Calculated properties

crystal; symmetry; theory; formation energy per atom [eV per atom]
tetragonal TiCrMnC; P4/nmm, No. 129; r2SCAN; -0.4